- amorphous HfO2 film surface with an areal OH density of 6.7/nm², tetrakis(dimethylamido)hafnium adsorbed on a full inhibitor layer of imidazole (bound by imidazole + OH* → C3H3N2* + H2O; 3.3 per nm²), 1.19 nm² periodic slab model: transition-state theory on r²SCAN+rVV10 (remark: not checked against measurements; one patch of a glass that a learned potential made; with estimated vibrations) activation energy for molecular desorption from the Arrhenius equation at 250 °C 1.38 eV, log10 of the pre-exponential for desorption of the adsorbed molecule without reaction, in s⁻¹, at 250 °C 21.7, log10 of the rate constant for non-dissociative desorption in s⁻¹ at 150 °C 5.2, log10 of the rate constant for non-dissociative desorption in s⁻¹ at 250 °C 8.4, log10 of the rate constant for non-dissociative desorption in s⁻¹ at 350 °C 10.5
- 0.50 ML O/W(110) in the (2×1) phase (3-fold hollow sites), tetrakis(dimethylamido)hafnium adsorbed on a full inhibitor layer of aniline (bound by aniline → C6H6N* + ½ H2; 3.5 per nm²), less one molecule per cell,, 1.70 nm² periodic slab model: rev-vdW-DF2//r²SCAN+rVV10 (remark: not checked against measurements) adsorption energy of the intact molecule, negative when bound -0.90 eV
- bare Cu(111), HfCl4 adsorbed on a full inhibitor layer of p-toluidine (bound by toluidine → C7H8N* + ½ H2; 4.0 per nm²), less one molecule per cell,, 1.48 nm² cell, gas at 10 Pa: transition-state theory on r²SCAN+rVV10 (remark: not checked against measurements; it binds more strongly between the inhibitors; with estimated vibrations) base-10 logarithm of the equilibrium fractional coverage of the intact adsorbate at 250 °C, without reactions -8.2
- clean Ru(0001) surface, HfCl4 adsorbed on a full inhibitor layer of octylphosphonic acid (bound by OctPO3H2 → PC8H18O3* + ½ H2; 5.7 per nm²), 1.57 nm² periodic slab model: transition-state theory on r²SCAN+rVV10 (remark: not checked against measurements; with estimated vibrations) log10 of the rate constant for non-dissociative desorption in s⁻¹ at 150 °C 12.8
- methylated a-SiO2 representing SiOCH, with surface densities of 2.8 nm⁻² for Si-CH3 and 1.4 nm⁻² for OH, reaction O-[C3H9Si]* + TiI4 → O-TiI3* + [C3H9Si]I at a full inhibitor layer of (dimethylamino)trimethylsilane (bound by SiMe3(NMe2) + H* → SiC3H9* + C2H7N; 0.7 per nm²), 1.45 nm² surface unit cell, gas-phase pressure of 10 Pa: transition-state theory on r²SCAN+rVV10 (remark: not checked against measurements; one patch of a glass that a learned potential made; the slab may have a lower form; with estimated vibrations) log10 of the attempt frequency for reaction from the adsorbed state in s⁻¹ at 400 °C 13.3, log10 of the rate constant from the adsorbed state in s⁻¹ at 400 °C -2.5
- bare TiN(100), reaction C8H10N* + H2 → PhNMe2 + H* at a full inhibitor layer of N,N-dimethylaniline (bound by PhNMe2 → C8H10N* + ½ H2; 2.2 per nm²), 1.78 nm² cell, gas at 10 Pa: transition-state theory on r²SCAN+rVV10 (remark: this method missed its lab check on layers' densities and losses) log10 k_des (k_des in s⁻¹) for the gaseous product at 250 °C 5.2, log10 of the reaction probability at 250 °C -9.3
- amorphous Si3N4 with 4.3 NH2 and 4.3 NH per nm², reaction N-H* + Hf(NMe2)4 → N-Hf(NMe2)3* + HNMe2 (Hf(NMe2)4 = tetrakis(dimethylamido)hafnium) at a full inhibitor layer of pinacolborane (bound by HBpin + H* → BC6H12O2* + H2; 1.7 per nm²), less one molecule per cell,, 1.16 nm² cell: HSE06-D3(BJ)//r²SCAN+rVV10 (remark: not checked against measurements; its edge-sharing tetrahedra may be unusually reactive; one patch of a glass that a learned potential made; the slab has a lower form) transition-state level, with the zero of energy at the separated reactants -1.07 eV, ΔETS, inhibited minus uninhibited surface, each at its best site -0.14 eV, energy of the adsorbed products relative to the separated reactants -1.26 eV, ΔE_rxn (separated reactants → separated products) -0.80 eV